Computed values

W2Ru3Ni (space group P1); DFT (PBEsol); electronic density of states near the Fermi level (within about 0.4 eV) 1.059 states/eV per atom
orthorhombic plumbous chloride (001), 14.9 Å film; r2SCAN meta-GGA; valence band maximum below the vacuum level 7.40 eV
NbPtSi (space group Pnma), platinum-site zinc (Zn(Pt)), 1 in 8; AM05 (remark: doubtful: it includes the strain energy of another functional's geometry); energy of substitution 1.43 eV
Co5NiAl2 (space group Amm2); DFT (PBEsol); magnetic moment per atom 0.79 μ_B/atom
HfZr4Ag (space group P4/mmm), neutral zirconium vacancy (V(Zr)) (next to 4 Ag and 8 Zr), 24-atom cell; r2SCAN meta-GGA; electronic density of states near the Fermi level (within about 0.4 eV) 1.119 states/eV per atom
cotunnite HfO2 (space group Pnma); HSEsol; calculated maximum gap around the Fermi energy 4.884 eV; calculated ε(lowest unoccupied) − ε(highest occupied) 4.884 eV [measured: HfO2 (phase not stated): band gap = 5.65 eV (indirect)]
GaAlS3 (010) (space group Pnma), 7.1 Å film; SCAN (remark: doubtful: it includes the strain energy of another functional's geometry); surface energy γ 0.49 J/m²
ordered Hg0.5Zn0.5Se, thin (100)-oriented layer, about 11 Å thick ({10-10} on the underlying hexagonal axes); SCAN+rVV10; valence band maximum below the vacuum level 5.70 eV
IrPTe (space group Pmn21), (010) surface, 9.8 Å film; DFT (PBEsol); electron work function 4.83 eV
CdZnO2 (space group P2), Y substituting for Zn (site 2 of 2), 1 in 6; HSE06 hybrid DFT (remark: doubtful: it includes the strain energy of another functional's geometry); energy of substitution -4.07 eV
ordered MgTe0.5S0.5 (space group Cm); DFT (PBEsol); average volume per atom 27.4 A^3/atom
Ag4Ga4Se3S5 (space group P1); DFT (PBEsol); average volume per atom 22.2 A^3/atom
KCuC2 (space group P4/mmm); HSE06 hybrid DFT; calculated VBM–CBM gap 3.03 eV
fluorite-type PtIn2; DFT-LDA; electronic density of states near the Fermi level (within about 0.4 eV) 0.425 states/eV per atom
Mo4Cr5 (space group I4/mmm); MS1; electronic density of states near the Fermi level (within about 0.2 eV) 0.600 states/eV per atom
NaLi2LaP2 (11-20) (space group P-3m1), 10.7 Å film; HSE12; valence band maximum below the vacuum level 4.22 eV